Simulation summary

* bare NiAl(110), surface Ni atom (bonded to 6 Al and 4 Ni, and to Sn of the adsorbate; 0.1 Å below the adsorbate-free surface's top heavy atom) beside intact adsorbed Sn(NMe2)4, coverage 1.08 per nm²: RPBE ΔSCF on r2SCAN+rVV10 geometries (remark: its lab check passed, but had no case like this; partly dissociated, with a bond stretched by over 18%) Ni 2p3/2 binding energy (referenced to the Fermi level, calibrated to one measured line) 852.96 eV, Ni 2p3/2 BE shift from the substrate signal 0.09 eV
* bare, unpassivated NiSi(010) (space group No. 62, Pnma setting, b shortest), surface Ni atom (bonded to 4 Si, and to S of the adsorbate; 0.1 Å above the adsorbate-free surface's top heavy atom) beside reacted SOCl2 (split into OS (on Ni and Si) and 2 × Cl (on Si)), at a coverage of 0.89/nm²: r2SCAN ΔSCF on r2SCAN+rVV10 geometries (remark: its lab check passed, but had no case like this; the thin slab distorts; the surface is metastable, as it has a lower form; its calibration, in a metal, may not carry over; other products may be lower) Ni 2p3/2 binding energy (referenced to the Fermi level, calibrated to one measured line) 853.00 eV